Calculated properties

rhombohedral SnZn3Ca4 (space group R-3m), In at the Zn position (8-fold site), substituted fraction x = 1/12 / r2SCAN+SOC / substitution energy E_sub -0.89 eV